First-principles data

* PtScSn (space group P-62c), (10-11) surface plane: r2SCAN surface energy 1.25 J/m2
* B4Mn3Mo (space group Pm), (001) surface plane: r2SCAN surface energy 2.44 J/m2
* AgAlMg2Se4 (space group Pmn21), (230) surface plane: r2SCAN surface energy 0.42 J/m2
* Ag16Cu8O32P7Rh (space group P1), (001) surface plane: r2SCAN (remark: perhaps lowered by a distortion) surface energy 0.51 J/m2
* Co6FeMn (space group Amm2), (122) surface plane: r2SCAN surface energy 2.43 J/m2
* ZrSn2Se4 (space group Pbam), (100) surface: r2SCAN+rVV10 surface energy 0.21 J/m2
* Mg7O32Sc16V (space group P-43m), (100) surface plane: r2SCAN surface energy 1.35 J/m2
* IrO6Sr2Ta (space group C2/m), (11-2) surface plane: r2SCAN surface energy 1.66 J/m2
* Mo8O32SnZr3 (space group C2), (111) surface plane: r2SCAN surface energy 0.62 J/m2
* Ti3GaC2 (space group P63/mmc), (10-10) surface: r2SCAN surface energy 2.10 J/m2
* HfO3Zn (space group R3c), (11-20) surface plane: r2SCAN surface energy 1.56 J/m2
* Cu3Se2Te2V (space group Cmm2), (201) surface plane: r2SCAN+rVV10 (remark: may be polar) surface energy 0.70 J/m2
* SiVZr (space group P4/nmm), (111) surface plane: r2SCAN surface energy 2.32 J/m2
* Sc2PdAg (space group P4/mmm), (103) surface: r2SCAN surface energy 1.31 J/m2
* Fe2CoB2 (space group Cmmm), (111) surface: r2SCAN surface energy 2.25 J/m2
* CoGa3 (space group P42/mnm), (001) surface plane, spin-paired calculation: r2SCAN surface energy 1.18 J/m2
* CuInMg2S4 (space group I-42m), (102) surface plane: r2SCAN surface energy 0.64 J/m2
* AgHg2BS4 (space group Pmn21), (010) surface: r2SCAN surface energy 0.23 J/m2
* Mg3HgS4 (space group P-43m), (310) surface: r2SCAN+rVV10 (remark: perhaps lowered by a distortion) surface energy 0.81 J/m2
* Hf4Se (space group I-42d), (001) surface plane: r2SCAN surface energy 1.57 J/m2
* Sb3Y4 (space group I-43d), (100) surface plane: r2SCAN surface energy 0.88 J/m2
* Na4O6 (space group Cc), (10-10) surface plane: r2SCAN surface energy 0.42 J/m2
* Ta3Pd (space group Pm-3n), (210) surface: r2SCAN surface energy 2.82 J/m2
* O24SbSc7Y8 (space group P-1), (20-3) surface plane: r2SCAN surface energy 1.17 J/m2
* AlBV (space group Cmcm), (010) surface plane: r2SCAN surface energy 1.40 J/m2
* Si2Zr3 (space group P4/mbm), (301) surface plane: r2SCAN surface energy 2.16 J/m2
* FeGa8O28Si7 (space group P1), (-111) surface plane: r2SCAN (remark: may be polar) surface energy 1.13 J/m2